First-principles data

* ReMnIr6 in P4/mmm: r²SCAN largest local moment 3.68 μB, volume magnetization μ$_{0M}$ 0.00 T, spin polarization ratio at the Fermi energy (absolute value) 0.00 %, magnetic energy difference ΔE = E$_{other}$ − E$_{FM}$ (lowest-energy other order) -27 meV per magnetic atom
* yttrium orthoscandate (YScO$_3$) in Pnma: DD-RSH-CAM with spin-orbit coupling calculated VBM–CBM gap 7.73 eV; vs experiment: YScO3 (phase not stated): band gap = 5.8 eV (film, co-sputtered on Ge)